DFT results

PBEsol predicts that phosphorus replacing sulfur (site 2 of 2) in rhombohedral MnCr2GeS6 in R3 (1-in-18 replacement) has a unit cell dimension a of 5.962 Å, a c-axis lattice parameter of 15.87 Å, an average bond length at the dopant site (4 nearest neighbors) of 2.337 Å and a volume change per atom of 0.540 %.

r2SCAN gives the (010) facet of orthorhombic Ca6AuZn5 intermetallic in Cmmm (thickness t = 15.3 Å) an electron work function of 3.2 eV.

HSE12 gives monoclinic AgSnGeSe4 in C2 a D(E) averaged from about 0.4 eV below to about 0.4 eV above E_F of 0.351 states/eV per atom.

r2SCAN gives the (001) facet of tetragonal hafnium cobalt nitride (Hf2CoN2) in I4/mmm (thickness t = 5.8 Å) a net magnetization of 0.2 μB per atom.